Compound & Space group & Theory & Density [g/cm³] & Energy above competing phases [meV/atom] & Cohesive energy [eV/atom] \\
\hline
In3YN4 & Cm & r2SCAN & 6.26 & 80 & 4.29 \\